Compound	Space group	Functional	Formation energy from the elements [eV atom⁻¹]	observed
K5(NO2)(OH)4	P1	HSE06+D3	-1.31	-
Cs2ZrI3Cl3	R3m	r2SCAN+rVV10	-1.91	-
NbOCl2	Pmn21	r2SCAN	-2.08	NbOCl2 (C2): formation enthalpy -185.1 kcal/mol (298 K)
Na2HgSiTe4	I-42m	HSE06	-0.49	-